Computed values

Q: What does r2SCAN, for the best-conducting or the mean polarisation give for SrAu (Cmcm)?
A: The lowest plasmon energy for the electric field along the most conductive direction or averaged over directions is 2.34 eV.

Task: estimate the r2SCAN+rVV10, for the best-conducting or the mean polarisation result for LuSbTe (P4/nmm, tetragonal).
Answer: lowest plasmon energy for the electric field along the most conductive direction or averaged over directions 17.26 eV

Task: estimate the PBEsol, for the best-conducting or the mean polarisation result for SrIn4 (I4/m) (wavelength: 633, thickness: 10).
Answer: lowest plasmon energy for the electric field along the most conductive direction or averaged over directions 10.61 eV

Q: What does PBEsol, for the best-conducting or the mean polarisation give for HfWB4 (Immm) (wavelength: 633, thickness: 10) (remark: above a zero of ε1 at 3.63 eV that is too damped to count)?
A: The lowest plasmon energy for the electric field along the most conductive direction or averaged over directions is 23.03 eV.

Task: estimate the r2SCAN, for the best-conducting or the mean polarisation result for ScCuSi (P63/mmc) (remark: above a zero of ε1 at 0.96 eV that is too damped to count).
Answer: lowest plasmon energy for the electric field along the most conductive direction or averaged over directions 16.07 eV

Q: What does r2SCAN, for the best-conducting or the mean polarisation give for ThSbTe (P4/nmm, tetragonal)?
A: The lowest plasmon energy for the electric field along the most conductive direction or averaged over directions is 15.94 eV.

Q: What does r2SCAN, for the best-conducting or the mean polarisation give for MgCuIn (F-43m, cubic)?
A: The lowest plasmon energy for the electric field along the most conductive direction or averaged over directions is 2.49 eV.

Q: What does r2SCAN, for the best-conducting or the mean polarisation give for Y2SnSe (R-3m)?
A: The lowest plasmon energy for the electric field along the most conductive direction or averaged over directions is 14.93 eV.